Calculated properties

(010) Nb2VSe4 surface in C2/m, film thickness 8.6 Å by MACE-MPA-0 (machine-learned potential) (remark: not the ground state) => surface energy γ 0.77 J m⁻²
Ir8Rh in I4/mmm, (100) surface, 4.1 Å film by r2SCAN => surface energy γ 3.14 J m⁻²
(11-20) Ta4GaGeC2 surface in P-6m2, film thickness 7.9 Å by SevenNet-l3i5 (machine-learned potential) => surface energy γ 2.10 J m⁻²
(100) ScNiCu surface in Cmcm, film thickness 5.9 Å by HSE06 (remark: doubtful: it includes the strain energy of another functional's geometry) => surface energy γ 1.56 J m⁻²
(101) Sc5Co4Cu surface in P4/mmm, film thickness 12.0 Å by HSE06 (remark: doubtful: it includes the strain energy of another functional's geometry) => surface energy γ 2.15 J m⁻²
(100) BaSr2CaSb2O surface in I4mm, film thickness 9.9 Å by PBEsol => surface energy γ 0.64 J m⁻²
(010) Ba2Ag2Sn surface in C2/c, film thickness 9.4 Å by r2SCAN+D3(BJ) (remark: doubtful: it includes the strain energy of another functional's geometry) => surface energy γ 0.84 J m⁻²
RbK2NbO4 in I-42m, (100) surface, 14.8 Å film by r2SCAN (remark: doubtful: it includes the strain energy of another functional's geometry) => surface energy γ 0.42 J m⁻²
(010) LaCoC2 surface in Cc, film thickness 8.1 Å by r2SCAN => surface energy γ 1.34 J m⁻²
(100) Np2Rh2In surface in P4/mbm, film thickness 11.2 Å by PBEsol => surface energy γ 1.65 J m⁻²
ytterbium orthovanadate (YbVO4) in I41/amd, (100) facet, film thickness 10.5 Å by SOGGA (remark: doubtful: it includes the strain energy of another functional's geometry) => surface energy γ 0.61 J m⁻²
(001) Pt2NiCu3 surface in I41/amd, film thickness 22.0 Å by optPBE-vdW (remark: doubtful: it includes the strain energy of another functional's geometry) => surface energy γ 1.72 J m⁻²
(110) YZr4Ru5 surface in P4/mmm, film thickness 9.2 Å by vdW-DF2 (remark: doubtful: it includes the strain energy of another functional's geometry) => surface energy γ 1.80 J m⁻²
rhombohedral BaBiO3 in R-3, (10-10) surface, 3.6 Å film by PBEsol => surface energy γ 0.68 J m⁻²
(110) InSn3Se4 surface in P4/mmm, film thickness 14.8 Å by BEEF-vdW (remark: doubtful: it includes the strain energy of another functional's geometry) => surface energy γ 0.25 J m⁻²
MoNi5 in P-62m, (10-10) surface, 3.8 Å film by r2SCAN => surface energy γ 2.77 J m⁻²